r²SCAN+U run on RaFe2(P2O7)2 (space group P-1) finished: mean spins with what they induce (Fe) = 5 μB
DFT (r2SCAN) run on VCsN₂ (space group #227) finished: volume = 18.0 Å³/atom
DFT (r2SCAN) run on In₄Mg₂Ba₃ (space group #12) finished: permittivity at 633 nm (ε1) = -2.1, permittivity at 633 nm (ε2) = 14
r²SCAN+U run on NiMoO₉P₂ (space group #62) finished: magnetic moment = 0.15 μB/atom